DFT results

With BEEF-vdW on rescaled rev-vdW-DF2 geometries, we obtain for interstitial H in the subsurface region of the Ni-terminated δ-Ni₂Si (100) surface (axes b < a < c, the most weakly bound atom of an adsorbed layer of 9.6 H atoms/nm² (5 per cell), with the others left on the surface, most stable site 2.15 to 4.3 Å deep) (remark: the same calculation in rev-vdW-DF2 missed its lab check on pure metals; reference state: metastable, as a structure with two adatoms bonded lies lower) an energy relative to H on the surface of 1.09 eV.

With BEEF-vdW on rescaled rev-vdW-DF2 geometries, we obtain for subsurface H_i at the Si-terminated hexagonal MoSi₂(101̄1) surface (the most weakly bound atom of an adsorbed layer of 9.8 H atoms/nm² (7 per cell), with the others left on the surface, most stable site up to 2.15 Å deep) (remark: the same calculation in rev-vdW-DF2 missed its lab check on pure metals) an energy relative to H on the surface of 1.18 eV.

With r2SCAN+rVV10 on rescaled rev-vdW-DF2 geometries, we obtain for subsurface interstitial H under the stepped Rh(211) surface (1.4 H atoms/nm², most stable site 2.15 to 4.3 Å deep) (remark: the same calculation in rev-vdW-DF2 missed its lab check on pure metals; the slab may have a lower magnetic state) an energy relative to H on the surface of 0.98 eV.